Formula; Case; Theory; Remark; ΔE_vac(doped) − ΔE_vac(undoped), both taken as the originally higher-E_vac face minus the originally lower one [eV]
slab model of the monoclinic Hf0.5Zr0.5O2 (001) surface (P21/c, free-standing, 6 cation layers); Hf and Zr in alternate planes, 2×1 cell, bare, doped with 2 Gd for Hf and 1 O vacancy per 53 Å² cell, dopants in the middle layers; LDA on r2SCAN+rVV10 geometries; "not checked against measurements; its sign can depend on which middle layer the dopants took"; -0.54
slab model of the monoclinic Hf0.5Zr0.5O2 (001) surface (P21/c, free-standing, 6 cation layers); Hf and Zr in alternate planes, 2×1 cell, bare, doped with 1 Sr for Hf and 1 O vacancy per 53 Å² cell, dopants in the middle layers; PBEsol on r2SCAN+rVV10 geometries; "not checked against measurements; its sign can depend on which middle layer the dopants took"; -0.52